Compound  Symmetry  Case  Functional  Volume [Å³/atom]
ZrTaSe2Te2  P-3m1  at 2 GPa  HSE06+D3(BJ)  22.9